First-principles data

[DFT-PBEsol] Ti4Pt2Si3Ge [Amm2, #38]: volume per atom = 14.7 Å³ per atom
[DFT-HSE06] Ta3Nb5Pb [Imm2, #44]: volume per atom = 18.7 Å³ per atom
[DFT-HSE06] Cs2InCrCl6 [Fm-3m, #225] (remark: not the ground state): volume per atom = 31.4 Å³ per atom
[DFT-PBEsol] Cd4ZnHgS6 [Cm]: volume per atom = 23.9 Å³ per atom
[DFT-PBEsol] Ga2Al2PSb3 [Cm]: volume per atom = 26.8 Å³ per atom
[Stillinger-Weber (force field)] ZnCdSe2 [Pmn21, #31]: volume per atom = 27.7 Å³ per atom
[DFT-r2SCAN] Ba2SrSi3O9 [R-3m, #166]: volume per atom = 11.5 Å³ per atom
[DFT-HSE06] K2AuIBr4 [C2/m, #12]: volume per atom = 37.3 Å³ per atom
[PET-OMAD-S (machine-learned potential)] Sc5CN4 [I4/m]: volume per atom = 11.4 Å³ per atom
[DFT-r2SCAN] BaTlSb [P63mc, #186]: volume per atom = 39.1 Å³ per atom
[DFT-r2SCAN] TiBi4 [C2/c, #15]: volume per atom = 29.2 Å³ per atom
[PET-MAD-S 1.6 (machine-learned potential)] Ta8Cd2C4AsP [Imm2, #44]: volume per atom = 14.7 Å³ per atom
[DFT-r2SCAN] ZrPd2Cu [Pmmn, #59]: volume per atom = 15.5 Å³ per atom
[PET-MAD-S 1.6 (machine-learned potential)] Ag2HgSiS3Te [Cm]: volume per atom = 24.2 Å³ per atom
[PET-OMat-S+D3(BJ) (machine-learned potential)] InAl4As3Sb2 [Cm, #8]: volume per atom = 26.2 Å³ per atom
[DFT-PBEsol] pyrite-type GeN2: volume per atom = 8.6 Å³ per atom